DFT results

| Formula | Space group | System | experiment | Method | Remark | Result |
|---|---|---|---|---|---|---|
| AuSiP2 | P-4m2 | - | - | DFT (LDA) | - | elastic Debye temperature 302.7 K |
| rhombohedral ZnGaInO₄ | R3m, rhombohedral | under uniaxial strain of +1.5% in the [1-100] direction | - | DFT (PBEsol) | doubtful | static dielectric constant 11.6 |
| hexagonal Nb₄TaHfN₆ | P-6m2, hexagonal | - | - | PET-MAD-S 1.6 (machine-learned potential) | - | shear modulus (Hill average) 182.9 GPa; Young's modulus (Hill average) 440.0 GPa; elastic constant C11 494.2 GPa; elastic constant C12 165.6 GPa; elastic constant C13 81.09 GPa; elastic constant C33 576.5 GPa |
| In5P4Sb | I-4m2 | -3% biaxial strain in the (001) plane, other dimensions held | - | DFT (r2SCAN) | - | lowest optical phonon at the zone centre (negative if imaginary) 32.17 cm⁻¹ |
| chalcopyrite TlCuSe₂ | - | - | density = 7.11 g/cm³ (chalcopyrite, low-temperature form), a = 5.844, c = 11.65 Å (chalcopyrite, 298 K, low-temperature form) | DFT (r2SCAN) | - | density 6.879 g/cm³; mean distance to the nearest neighbour 2.487 Å; lattice constant a 5.892 Å; lattice constant c 11.85 Å; mean distance from the Tl site to its 4 nearest neighbours 2.722 Å |
| monoclinic AlSi | P2₁/m, monoclinic | - | - | DFT (LDA) | - | density of states within about 0.2 eV of the Fermi level 0.323 states/eV per atom; mean Fermi velocity 11.21 10⁵ m/s |
| rhombohedral ZnMg₅O₆ | R32, rhombohedral | under biaxial strain of -0.5% in the (0001) plane | - | mBJ | - | calculated smallest direct gap 4.873 eV |
| CuPt-ordered GaAs₀.₅Sb₀.₅ | R3m, rhombohedral | (0001) plane strained biaxially by +3%, remaining dimensions unchanged | unstrained GaAs0.5Sb0.5 (alloy, F-43m): band gap = 0.81 eV | TASK | doubtful: the gap is so narrow that the bands may be crossed or inverted | calculated smallest direct gap 0.062 eV |